DFT results

compound	system	method	remark	result
amine-functionalized monoclinic HfO2(001) bearing 3.8 bridging NH2 and 3.8 bridging OH groups per square nanometer	reaction Mo(CO)6 → Mo(CO)5* + CO, at a gas pressure of 10 Pa, in a 1.06 nm² simulation cell	transition-state theory on ωB97M-V//r2SCAN+rVV10	r2SCAN+rVV10 missed its lab check on sticking probabilities; the slab has a lower form	E_a(from adsorbed state, 250 °C) in the Arrhenius rate law 1.29 eV; log10(k/s⁻¹) from the adsorbed state at 250 °C 0.6; log10 k_r (reverse reaction, k_r in s⁻¹) at 250 °C 8.3; log10 γ (γ = reaction probability per collision) at 250 °C -10.6
bare TiN(100)	reaction [C4H7O2]* + Ru(tmm)(CO)3 → [C4H7O2]Ru(tmm)(CO)2* + CO (Ru(tmm)(CO)3 = tricarbonyl(trimethylenemethane)ruthenium) at a full inhibitor layer of butanoic acid (bound by nPrCOOH → C4H7O2* + ½ H2; 5.6 per nm²), less one molecule per cell,, 1.78 nm² cell	optB88-vdW//r2SCAN+rVV10	not checked against measurements; from a constrained structure, not a true saddle	transition-state energy relative to the separated reactants 4.05 eV
methylated amorphous SiO2 (a model of SiOCH), with 2.8 Si-CH3 and 1.4 OH per nm²	reaction [C4H12NSi]* + Ru(cymene)(chd) → [C4H12NSi]Ru(cymene)* + chd (Ru(cymene)(chd) = (1,3-cyclohexadiene)(p-cymene)ruthenium) at a full inhibitor layer of bis(dimethylamino)dimethylsilane (bound by SiMe2(NMe2)2 + H* → SiC4H12N* + C2H7N; 0.7 per nm²), 1.45 nm² cell, gas at 10 Pa	transition-state theory on ωB97M-V//r2SCAN+rVV10	not checked against measurements; from a constrained structure, not a true saddle; one patch of a glass that a learned potential made; the products lie above the transition state; the slab may have a lower form; the top may be a constrained point on the way into the layer; with estimated vibrations	log10 of the net rate per site in s⁻¹ at 150 °C, ignoring competing reactions -22.1; log10 of the net rate per site in s⁻¹ at 250 °C, ignoring competing reactions -18.2; log10 of the net rate per site in s⁻¹ at 350 °C, ignoring competing reactions -15.8
clean tungsten (110) surface	reaction [C4H9S]* + Hf(NEtMe)4 → NEtMe* + [C4H9S]Hf(NEtMe)3 (Hf(NEtMe)4 = tetrakis(ethylmethylamido)hafnium) at a full inhibitor layer of butanethiol (bound by BuSH → C4H9S* + ½ H2; 6.1 per nm²), at a gas pressure of 10 Pa, in a 1.48 nm² simulation cell	transition-state theory on optB88-vdW//r2SCAN+rVV10	not checked against measurements; an inhibitor lifts off the surface, over an unknown barrier; from a constrained structure, not a true saddle; with estimated vibrations	log10(k/s⁻¹) from the adsorbed state at 250 °C -79.3